DFT results

Task: estimate the rev-vdW-DF2 result for CCCHCHO* → CHCHCC* + O* on Cu(111) (remark: this method missed its lab check).
Answer: activation energy (Ea) relative to the adsorbed reactant state 1.76 eV

Q: What does ωB97M-V//PBE0-D3(BJ) give for the gas-phase reaction Ti(nPr)4 → TiH(nPr)3 + propene (remark: not checked against measurements)?
A: The 298 K reaction enthalpy is 118.4 kJ mol⁻¹, the ΔrG (298 K, 1 bar) is 68 kJ mol⁻¹, the ΔrG (500 K, 1 bar) is 32 kJ mol⁻¹ and the ΔrG (700 K, 1 bar) is -4 kJ mol⁻¹.

Q: What does TASK on r2SCAN geometries give for 4H-SiC (P63mc) with Sb on 1.56% of the Si sites (7.6×10²⁰ cm⁻³) (periodic array of neutral dopants, site beside 4 C (hexagonal), at the undoped r2SCAN lattice, site symmetry 3m, no spin-orbit coupling) (remark: the same calculation in HSE06 missed its lab check; another form is close in energy, and other methods may prefer it)?
A: The optical mass for the same number of electrons added to the frozen bands of the undoped host is 0.407 m_0 and the rigid-band unscreened plasma energy of the pristine host at equal electron density is 1.60 eV.

Task: estimate the scalar-relativistic CCSD(T) result for an isolated pair of neutral C and Sb atoms (lowest electronic state found, relative to the separate atoms) (remark: not checked against measurements; the basis may hold a barely bound electron too tightly).
Answer: E_int at R = 0.15 Å 10054.0 eV